DFT results

Formula  Space group  System  Functional  Remark  Result
baddeleyite-type HfO₂  -  Br_O, charge 0, spin 1/2, on the O site with 3 Hf at a mean 2.08 Å, about C1 symmetry, nucleus: Hf with 6 O at 2.08 to 2.24 Å and 1 Br at 2.49 Å, with the most spin  DD-PBE0 on HSE06 geometries  -  net spin within the atom's Voronoi cell 0.354 electrons
hafnon (HfSiO₄)  -  La_Hf–La_Hf center, charge -1, spin 1/2, about C2h symmetry, nucleus: O with 1 Si at 1.61 Å, 1 Hf at 2.16 Å and 1 La at 2.27 Å, 4.18 Å from the atom with the most spin, mean of 2 alike  r2SCAN on HSE06 geometries  -  net spin within the atom's Voronoi cell 0.059 electrons
ordered Hf₀.₅Zr₀.₅O₂  Pc  F_O–F_O center, polar orthorhombic phase, Hf and Zr in alternate (001) planes, charge +1, spin 1/2, on the O site with 1 Hf and 2 Zr at a mean 2.11 Å and the O site with 2 Hf and 1 Zr at a mean 2.11 Å, about C1 symmetry, nucleus: Zr with 7 O at 2.03 to 2.30 Å, 3.47 Å from the atom with the most spin  r2SCAN on HSE06 geometries  this charge is never the stable one  net spin within the atom's Voronoi cell 0.010 electrons
alpha-Al2O3  R-3c  C on O's site next to Cl on O's site, charge 0, spin 1/2, about C1 symmetry, nucleus: Al with 5 O at 1.78 to 2.03 Å and 1 Cl at 2.28 Å, 4.86 Å from the atom with the most spin  DD-PBE0 on HSE06 geometries  -  net spin within the atom's Voronoi cell 0.013 electrons
zinc-blende GaP  F-43m  O on P's site next to Si on Ga's site, charge -1, spin 1/2, about C1 symmetry, nucleus: Ga with 3 P at 2.42 to 2.57 Å and 1 Ga at 2.81 Å, with the most spin  HSE06  this charge is never the stable one  net spin within the atom's Voronoi cell 0.179 electrons; integrated s spin density inside the atomic PAW sphere 0.152 electrons; integrated p spin density inside the atomic PAW sphere 0.031 electrons; Nd↑ − Nd↓ in the atom's PAW sphere -0.001 electrons
c-Si  -  Ga_Si–Te_Si center, charge 0, spin 1/2, about C3v symmetry, nucleus: Si with 4 Si at 2.36 Å, 4.48 Å from the atom with the most spin, mean of 3 alike, the higher in isotropic coupling's size of 2 such  r2SCAN on HSE06 geometries  the cell is far too small for this state; sensitive to the k-mesh  net spin within the atom's Voronoi cell 0.003 electrons
β-Ga₂O₃  C2/m  v_O–v_O center, charge +1, spin 1/2, on the O site with 3 Ga at a mean 1.91 Å and the O site with 3 Ga at a mean 1.87 Å, about C1 symmetry, nucleus: Ga with 2 O at 1.90 to 1.92 Å and 1 Ga at 2.56 Å, with the most spin  r2SCAN on HSE06 geometries  this charge is never the stable one  net spin within the atom's Voronoi cell 0.288 electrons
4H-SiC  -  Al_Si–B_C center, 4H polytype, charge -1, spin 1/2, on the hexagonal site of Si and the quasi-cubic site of C, about Cs symmetry, nucleus: Si with 3 C at 1.89 to 1.90 Å and 1 B at 1.91 Å, 1.91 Å from the atom with the most spin  HSE06  -  net spin within the atom's Voronoi cell 0.013 electrons; integrated s spin density inside the atomic PAW sphere -0.002 electrons; integrated p spin density inside the atomic PAW sphere -0.004 electrons; Nd↑ − Nd↓ in the atom's PAW sphere 0.009 electrons
beta-Si3N4  P63/m  interstitial Ir, charge 0, spin 1/2, about C1 symmetry, nucleus: Si with 4 N at 1.73 to 1.75 Å, 3.18 Å from the atom with the most spin  HSE06  -  net spin within the atom's Voronoi cell 0.000 electrons
wurtzite AlN  -  Sr_Al, charge +2, spin 3/2, about Cs symmetry, nucleus: Al with 4 N at 1.84 to 1.91 Å, 1.91 Å from the atom with the most spin, mean of 4 alike  r2SCAN on HSE06 geometries  the ground state is unsure  net spin within the atom's Voronoi cell -0.006 electrons
m-ZrO₂  -  N_O–Y_Zr center, charge +3, spin 1/2, on the O site with 3 Zr at a mean 2.09 Å, about C1 symmetry, nucleus: Y with 6 O at 2.16 to 2.35 Å, part of the defect, 3.63 Å from the atom with the most spin  HSE06  -  net spin within the atom's Voronoi cell 0.001 electrons
Ge-I  -  Cu_Ge, at the measured lattice, charge 0, spin 1/2, about Cs symmetry, nucleus: Cu with 4 Ge at 2.30 to 2.38 Å, part of the defect and with the most spin  DD-PBE0 on HSE06 geometries  probably depends on the cell's size; sensitive to the k-mesh  net spin within the atom's Voronoi cell 0.113 electrons
alpha-quartz SiO₂  P3₂21  Hf_Si–Liᵢ center, charge 0, spin 1/2, about C2 symmetry, nucleus: Hf with 4 O at 1.94 to 2.05 Å, part of the defect and with the most spin  HSE06  this charge is never the stable one  net spin within the atom's Voronoi cell 0.607 electrons; integrated s spin density inside the atomic PAW sphere 0.022 electrons; integrated p spin density inside the atomic PAW sphere 0.001 electrons; Nd↑ − Nd↓ in the atom's PAW sphere 0.408 electrons
zinc-blende GaAs  F-43m  Ga on As's site next to interstitial H, charge 0, spin 1/2, about Cs symmetry, nucleus: As with 4 Ga at 2.44 to 2.47 Å, 3.95 Å from the atom with the most spin, mean of 2 alike  PBEsol on HSE06 geometries  -  net spin within the atom's Voronoi cell 0.036 electrons
anatase TiO2  I41/amd  Mn on Ti's site, charge +1, spin 2, about Cs symmetry, nucleus: Mn with 6 O at 1.84 to 1.94 Å, part of the defect and with the most spin  r2SCAN on HSE06 geometries  a lower, rearranged state exists; a state with opposed spins is lower; the ground state is unsure  net spin within the atom's Voronoi cell 2.715 electrons
cubic Y₂O₃  -  Si_Y–v_Y center, charge -1, spin 1/2, on the Y site with 6 O at a mean 2.28 Å and the Y site with 6 O at a mean 2.28 Å, about C1 symmetry, nucleus: Y with 6 O at 2.20 to 2.55 Å, 2.21 Å from the atom with the most spin  r2SCAN on HSE06 geometries  this charge is never the stable one  net spin within the atom's Voronoi cell -0.008 electrons